DFT results

rev-vdW-DF2 predicts that the band of the Sb-H stretch of SbH2 bonded to Si (the higher in wavenumber of 2 such; one mode per cell) at the reacting site after the step SbH3(g) → SbH2* + H* (at the two atoms of one dimer (bare Si and bare Si)) on clean, 2×1-reconstructed (001) face of silicon (2.4 nm² surface cell) (remark: not checked against measurements; the product may have lower forms) has an infrared band strength per cell for out-of-plane polarisation of 4.3 km/mol.
r²SCAN+rVV10 gives the band of the O-C stretch of CH3 bonded to O (mixed with the antisymmetric Si-O stretch of O bonded to two Si; the lower in wavenumber of 2 such; one mode per cell) at the reacting site after the step O-H* + SiPh(OMe)3 → O-SiPh(OMe)2* + MeOH on amorphous SiO2 with a surface OH density of 4.1 nm⁻² (1.5 nm² surface cell) (remark: not checked against measurements; one small patch, and a learned potential made the glass; the product may have lower forms) an infrared band strength per cell for out-of-plane polarisation of 4.3 km/mol.